DFT results

Calculations on Ni2PdFe2Mn (Cm) with DFT (PBEsol) yield a density of states N(E) averaged over approximately E_F ± 0.2 eV of 0.809 states/eV per atom, a degree of spin polarisation around E_F of -15.89 % and a largest on-site spin moment of 3.277 Bohr magnetons.
With DFT (PBE), we obtain for a sheet of Zr3SnS8 a lattice parameter a of 7.400 angstrom, a ⟨d_NN⟩ of 2.582 angstrom and a z_max − z_min of the atomic positions of 2.930 angstrom.
Calculations on ordered Hg0.25Zn0.75S0.75Se0.25 (P3m1) (+3% uniaxial strain along [1-100]) with optB88-vdW yield a computed band gap E_g of 0.93 eV.
Calculations on KF (Fm-3m) (at 10 GPa) with rSCAN yield a m_e* of 0.52 m_e.
With optB88-vdW, we obtain for Pt2SnTe6 (P-3m1) (-2.4% uniaxial strain along [0001], other dimensions held) a density of states N(E) averaged over approximately E_F ± 0.2 eV of 0.477 states/eV per atom, a ΔE vs. the undeformed cell of 2.523 meV per atom and a σ_uniaxial (tensile > 0) of -1.253 GPa.
Calculations on Al2Sc3B3N8 (Pmm2) with PBE+D3(BJ) yield a density of states N(E) averaged over approximately E_F ± 0.4 eV of 0.066 states/eV per atom.
Calculations on ordered NbW0.5Mo1.5 (Cmm2) (-1% biaxial strain in the (001) plane) with DFT (PBE) yield a longest W–neighbour distance in the first coordination sphere of 3.246 angstrom and an out-of-plane strain normal to (001) of 1.028 %.
Calculations on Zr2NbN3 (P-6m2) with DFT (LDA) yield a density of states N(E) averaged over approximately E_F ± 0.2 eV of 0.577 states/eV per atom.